According to ωB97X-D3(BJ), the transition state of the gas-phase oxidative addition Rh(EtCp) + CH3OH → RhH(CH3O)(EtCp) (on the triplet surface) has a distance between the O and H atoms of the bond being broken of 1.46 Å, an O–H Mayer BO (bond being broken) of 0.32, a r_Rh–O (forming bond) of 2.02 Å, a Mayer bond order between the bond-forming Rh and O atoms of 0.53, a r_Rh–H (forming bond) of 1.59 Å and a Mayer bond order between the bond-forming Rh and H atoms of 0.63.
According to ωB97X-D3(BJ), the reactant complex of the oxidative addition Rh(Me-amd)(CO)₂ + CH₃OH → RhH(Me-amd)(CH₃O)(CO)₂ in the gas phase (singlet; Me-amd: N,N'-dimethylacetamidinate) has an interatomic distance R(O-H) for the bond cleaved during the reaction of 0.97 Å, a Mayer bond index of the O-H bond that the reaction cleaves of 0.93, a d(Rh–O) for the bond formed by the reaction of 3.30 Å, a Mayer bond index of the Rh-O bond that the reaction creates of 0.03, a d(Rh–H) for the bond formed by the reaction of 2.38 Å and a Mayer bond index of the Rh-H bond that the reaction creates of 0.05.